With MS-PBEl, we obtain for Mg1 N2 Sc6 Zn1 (R32) (remark: doubtful: the average over energy may be far from the value at the Fermi level itself, and can even change the other way) a N(E) within ~0.2 eV of EF of 0.684 states/eV per atom.
With SevenNet-l3i5 (machine-learned potential), we obtain for Hf3 Mo1 Se6 (R-3) a bulk modulus B0 of 71 GPa.
Calculations on PdNi6Co2In3 (P3m1) with r²SCAN (remark: doubtful: it includes the strain energy of another functional's geometry) yield an enthalpy of formation of 0.06 eV per atom.
With MS-PBEl, we obtain for Li1 Ni5 (P-62m) a magnetization M of 0.53 μB per atom.
In experiments on Al1 Ni2 Ta1 (Heusler, Fm-3m), the band gap is 0 eV (a metal, no gap). Calculations on Al1 Ni2 Ta1 (P4/mmm) with MS2 yield a calculated VBM–CBM gap of 0.00 eV.
Calculations on ordered Ge0.5Sn0.5C (P3m1) with PBEsol yield a V/N of 14.3 A^3/atom.
Calculations on MnIrPt6 (I4/mmm) with LDA yield a N(E) within ~0.4 eV of EF of 1.064 states/eV per atom and a largest local spin magnetic moment μ_spin of 3.890 Bohr magnetons.
Calculations on Cu3InO6 (Cmmm) with BEEF-vdW (remark: doubtful) yield a V/N of 11.1 A^3/atom.
Calculations on Co4 Ir2 Mo1 Ti1 (Cmmm) with SevenNet-l3i5 (machine-learned potential) yield a lowest Γ-point phonon frequency excluding acoustic modes (imaginary reported as negative) of 21.05 1/cm.
With GW (G0W0@HSE06), we obtain for Be1 Se1 Te1 Zn1 (Pmm2) (-2% biaxial strain in the (010) plane) a calculated VBM–CBM gap of 2.53 eV.
Calculations on N5 Ti4 W1 (I4/mmm) with MACE-MPA-0 (machine-learned potential) (remark: without LO-TO splitting) yield a highest-frequency Γ mode without LO–TO splitting of 524 1/cm.
With CHGNet 0.3.0 (machine-learned potential), we obtain for O7 Ti2 V2 (Fd-3m) a Voigt–Reuss–Hill shear modulus of 53.59 GPa, a VRH Young's modulus of 147.1 GPa, a single-crystal elastic constant C11 of 335.9 GPa, a single-crystal elastic constant C12 of 121.1 GPa, a single-crystal elastic constant C44 of 32.29 GPa and a Poisson's ratio (Hill) of 0.373.